Calculated properties

4H-SiC (P63mc), Pt on Si's site, 4H polytype, hexagonal (h) Si site, charge +2 | HSE06 (remark: from a small supercell, whose images affect the defect strongly) | platinum–carbon distance for the 3 closest carbon neighbors 1.99 Å | Pt–C stretching force constant for the 3 nearest C neighbors 10.0 eV/Å² | Pt–C distance (4th nearest C atom) 2.01 Å | Pt–C stretching force constant for the 4th nearest C atom 9.4 eV/Å²